monoclinic HfO2, barium substitutional on hafnium (Ba_{Hf})
functional: r2SCAN with HSE06 band edges + a polaron self-interaction correction
remark: the host's gap may be too narrow; the carriers probably lie mostly on the host's atoms
transition level above valence band (-1/-2): 1.80 eV
transition level below conduction band (-1/-2): 3.89 eV